{"compound": "W4S7Se", "space_group": "#156", "method": "PBE+D3(BJ)", "lattice constant a [Å]": 3.169, "lattice constant c [Å]": 24.45}
{"compound": "InGa2Bi3", "space_group": "P3m1", "method": "DFT (PBE)", "lattice constant a [Å]": 4.652, "lattice constant c [Å]": 11.45}
{"compound": "Pb4SSeTe2", "space_group": "#160", "system": "Al replacing Pb (next to 3 Se and 3 Te), 25% Al", "method": "DFT-LDA", "lattice constant a [Å]": 4.079, "lattice constant c [Å]": 44.48, "mean distance from the doped site to its 6 nearest neighbours [Å]": 2.761, "change in volume per atom [%]": -8.859}
{"compound": "Al4BAs4Sb", "space_group": "P1", "system": "Pb substituting for Al (site 1 of 4), 1 in 12", "method": "DFT (PBEsol)", "lattice constant a [Å]": 3.951, "lattice constant b [Å]": 5.651, "lattice constant c [Å]": 10.63, "mean distance from the doped site to its 4 nearest neighbours [Å]": 2.784, "change in volume per atom [%]": 1.946}
{"compound": "Ga3As2Sb", "space_group": "Imm2", "system": "S substituting for As, 25% S", "method": "DFT (PBEsol)", "lattice constant a [Å]": 4.222, "lattice constant b [Å]": 12.29, "lattice constant c [Å]": 5.750, "mean distance from the doped site to its 4 nearest neighbours [Å]": 2.474, "change in volume per atom [%]": 0.396}
{"compound": "palladium disulfide", "space_group": "#61", "system": "Au replacing Pd, 1 in 8", "method": "PBE+D3(BJ)", "lattice constant a [Å]": 5.573, "lattice constant b [Å]": 5.632, "lattice constant c [Å]": 7.025, "mean distance from the doped site to its 4 nearest neighbours [Å]": 2.444, "change in volume per atom [%]": 0.916}
{"compound": "NbWMoSi6", "space_group": "I4mm", "method": "DFT (PBE)", "lattice constant a [Å]": 3.239, "lattice constant c [Å]": 24.01}
{"compound": "ScAgKCsCl6", "space_group": "#216", "system": "Mg replacing Ag, 1 in 4", "method": "r2SCAN meta-GGA", "lattice constant a [Å]": 10.34, "mean distance from the doped site to its 6 nearest neighbours [Å]": 2.542, "change in volume per atom [%]": -1.438}
{"compound": "HgV6Ge", "space_group": "#200", "method": "DFT (PBEsol)", "lattice constant a [Å]": 4.793}
{"compound": "Ga2InSc3N6", "space_group": "#8", "method": "r2SCAN meta-GGA", "lattice constant a [Å]": 16.17, "lattice constant b [Å]": 3.149, "lattice constant c [Å]": 5.466}
{"compound": "HfTaN2", "space_group": "P-6m2", "method": "DFT-LDA", "lattice constant a [Å]": 3.000, "lattice constant c [Å]": 5.477}
{"compound": "MoFeAl6", "space_group": "C2/m", "method": "DFT (PBEsol)", "lattice constant a [Å]": 8.910, "lattice constant b [Å]": 3.640, "lattice constant c [Å]": 7.796, "density [g/cm³]": 4.587, "mean distance to the nearest neighbour [Å]": 2.646, "β of the conventional cell [°]": 116.1}
{"compound": "Ge3Si5", "space_group": "#156", "system": "Al replacing Ge (site 3 of 3), 1 in 12", "method": "DFT (PBE)", "lattice constant a [Å]": 3.923, "lattice constant c [Å]": 13.04, "mean distance from the doped site to its 4 nearest neighbours [Å]": 2.436, "change in volume per atom [%]": 0.314}
{"compound": "hcp cobalt metal", "measured": "a = 2.507, c = 4.07 Å (hcp, 298 K, average of several determinations)", "method": "DFT (PBEsol)", "lattice constant a [Å]": 2.458, "lattice constant c [Å]": 3.968}
{"compound": "TaHfSi4", "space_group": "#51", "method": "DFT-LDA", "lattice constant a [Å]": 3.598, "lattice constant b [Å]": 3.570, "lattice constant c [Å]": 14.03, "density [g/cm³]": 8.696, "mean distance to the nearest neighbour [Å]": 2.521, "shortest distance between two atoms [Å]": 2.379}
{"compound": "Ru4GeSi3", "space_group": "#146", "method": "DFT (PBE)", "lattice constant a [Å]": 6.729, "lattice constant c [Å]": 8.345}
{"compound": "MnP-type platinum monosilicide", "measured": "a = 5.93 Å (oP8, on the paper's own axes)", "method": "DFT-LDA", "lattice constant a [Å]": 5.570, "lattice constant b [Å]": 3.599, "lattice constant c [Å]": 5.891}
{"compound": "Al3Cu2", "space_group": "#164", "system": "Hg replacing Al (11-fold site), under +1.6% of biaxial strain in the (0001) plane, 1 in 27", "method": "DFT (PBE)", "lattice constant a [Å]": 4.209, "lattice constant c [Å]": 5.020, "mean distance from the doped site to its 11 nearest neighbours [Å]": 2.835, "change in volume per atom [%]": 0.360}
{"compound": "CuCoTi2Sb2", "space_group": "#160", "method": "DFT (PBEsol)", "lattice constant a [Å]": 4.179, "lattice constant c [Å]": 20.41, "density [g/cm³]": 7.452, "mean distance to the nearest neighbour [Å]": 2.513, "shortest distance between two atoms [Å]": 2.452}
{"compound": "MoWSe4", "space_group": "#51", "system": "Cl replacing Se (next to 2 Mo and 1 W), 1 in 16", "method": "r2SCAN+D3(BJ)", "lattice constant a [Å]": 13.01, "lattice constant b [Å]": 3.301, "lattice constant c [Å]": 5.703, "mean distance from the doped site to its 3 nearest neighbours [Å]": 2.525, "change in volume per atom [%]": -0.524}
{"compound": "NbWSe2Te2", "space_group": "P3m1", "system": "Sb substituting for Te (next to 3 Nb), 1 in 8", "method": "PBE+D3(BJ)", "lattice constant a [Å]": 3.409, "lattice constant c [Å]": 13.30, "mean distance from the doped site to its 3 nearest neighbours [Å]": 2.928, "change in volume per atom [%]": -0.759}
{"compound": "GeSi7", "space_group": "#160", "method": "DFT (PBEsol)", "lattice constant a [Å]": 3.869, "lattice constant c [Å]": 37.86}
{"compound": "In5IrLa", "space_group": "#123", "system": "Pt replacing Ir, 1 in 4", "method": "DFT (PBEsol)", "lattice constant a [Å]": 4.690, "lattice constant c [Å]": 7.533, "mean distance from the doped site to its 8 nearest neighbours [Å]": 2.790, "change in volume per atom [%]": 0.407}
{"compound": "AuCoZr4", "space_group": "#97", "method": "DFT (PBE)", "lattice constant a [Å]": 6.668, "lattice constant c [Å]": 5.343, "density [g/cm³]": 8.678, "mean distance to the nearest neighbour [Å]": 2.784, "shortest distance between two atoms [Å]": 2.671}
{"compound": "Ru3Re", "space_group": "#194", "system": "Cd replacing Re, 1 in 6", "method": "DFT (PBE)", "lattice constant a [Å]": 5.491, "lattice constant c [Å]": 4.351, "mean distance from the doped site to its 12 nearest neighbours [Å]": 2.772, "change in volume per atom [%]": 1.271}
{"compound": "α-manganese sulphate", "system": "N replacing O (3-fold site), 4.17% N", "method": "DFT (PBEsol)", "lattice constant a [Å]": 5.278, "lattice constant b [Å]": 8.017, "lattice constant c [Å]": 6.701, "mean distance from the doped site to its nearest neighbour [Å]": 1.553, "change in volume per atom [%]": -1.883}
{"compound": "WCoP", "space_group": "#62", "method": "DFT (PBE)", "lattice constant a [Å]": 5.790, "lattice constant b [Å]": 3.759, "lattice constant c [Å]": 6.754, "density [g/cm³]": 12.37, "mean distance to the nearest neighbour [Å]": 2.256, "shortest distance between two atoms [Å]": 2.192}
{"compound": "Nb5TaN6", "space_group": "#155", "method": "r2SCAN meta-GGA", "lattice constant a [Å]": 5.111, "lattice constant c [Å]": 17.27}
{"compound": "AgCuAl2", "space_group": "P4mm", "system": "Li substituting for Ag, 1 in 8", "method": "DFT (PBEsol)", "lattice constant a [Å]": 2.799, "lattice constant c [Å]": 7.557, "mean distance from the doped site to its 12 nearest neighbours [Å]": 2.770, "change in volume per atom [%]": -0.642}
{"compound": "Ge2SbAsTe5", "space_group": "P3m1", "method": "rev-vdW-DF2", "lattice constant a [Å]": 4.212, "lattice constant c [Å]": 16.90}
{"compound": "Ga5AlAs4Sb2", "space_group": "P1", "system": "Ge substituting for Ga (site 3 of 5), 1 in 10", "method": "r2SCAN meta-GGA", "lattice constant a [Å]": 4.149, "lattice constant b [Å]": 7.184, "lattice constant c [Å]": 10.93, "mean distance from the doped site to its 4 nearest neighbours [Å]": 2.558, "change in volume per atom [%]": 1.290}
{"compound": "SnPb2SeTe2", "space_group": "#164", "method": "DFT (PBE)", "lattice constant a [Å]": 4.524, "lattice constant c [Å]": 11.10, "density [g/cm³]": 7.322, "mean distance to the nearest neighbour [Å]": 3.165, "shortest distance between two atoms [Å]": 3.131}